Calculated properties

Meep, on r2SCAN with the gap of HSE06 gives SrTcO3 in Imma a wire-grid polarizer extinction ratio at 365 nm of 27.6 dB and a transmittance of the wire-grid polariser at a wavelength of 365 nm of 65 %.
r2SCAN meta-GGA predicts that Be2GeS4 in I-42m (temperature: 300) has a κ_L along c at 300 K (r2SCAN-BTE) of 30.77 W m⁻¹ K⁻¹.
r2SCAN meta-GGA predicts that Li2ZrBi2 in P-3m1 has a mass per unit volume of 7.05 g/cm^3, an energy relative to competing phases of 32 meV/atom, a cohesive energy per atom of 3.18 eV atom⁻¹ and a density of states at the Fermi level of 0.19 per eV per atom.
r2SCAN meta-GGA predicts that LuBiCl6 in C2 has a heat of formation of -1.86 eV atom⁻¹.
r2SCAN meta-GGA gives Cu22OTe16 in Cm a heat of formation of -0.07 eV atom⁻¹.
AMSET without the carriers' screening of phonons (r2SCAN's bands fitted to HSE06's, with spin-orbit coupling) predicts that Te4S in P3221 (temperature: 300, bands: hse06, carriers: electrons, doping: 19) has an n-type carrier mobility at 300 K computed with AMSET of 207 cm²/(V s), a second-best-axis μ_n at 300 K computed with AMSET of 172 cm²/(V s), a polar optical phonon (POP) fraction of intrinsic electron scattering at 300 K of 82 %, a Fröhlich scattering rate for electrons in the pristine material at 300 K of 19.3 per ps, an AMSET-calculated mobility at 300 K for an electron concentration of 10¹⁹ cm⁻³ of 156 cm²/(V s) and an electrical conductivity at an electron concentration of 10¹⁹ cm⁻³ and 300 K (AMSET) of 250 S/cm.
r2SCAN meta-GGA predicts that Na3TaNb2O6 in P63/mmc has a magnetization M of 0.00 μB/atom.
r2SCAN meta-GGA gives Na2InBO4 in I-4 a heat of formation of -2.01 eV atom⁻¹.
r2SCAN meta-GGA gives Nd2Zr3O9 in P-1 a volume per atom of 13.1 A^3/atom.
r2SCAN meta-GGA gives La8BiSe7 in Fm-3m a magnetization M of 0.00 μB/atom.
r2SCAN+rVV10 predicts that ZnGa2GeAs4 in I-42m has a mass per unit volume of 5.35 g/cm^3, an energy relative to competing phases of 2 meV/atom and a cohesive energy per atom of 3.33 eV atom⁻¹.
r2SCAN meta-GGA predicts that BaSr2Hf6N9 in P-31m has a volume per atom of 13.6 A^3/atom.
r2SCAN meta-GGA gives PF3 (trifluorophosphine) in P213 a heat of formation of -2.48 eV atom⁻¹.
r2SCAN0 gives La2W3O12 (lanthanum(III) tungstate) in C222 a computed E_gap of 6.97 eV.
r2SCAN+rVV10 gives PbGeTe2 in R3m (remark: without LO-TO splitting) a highest Γ-point phonon frequency of 160 1/cm.
r2SCAN meta-GGA predicts that SrNi3Sb3 in Pm-3 has a volume per atom of 23.2 A^3/atom.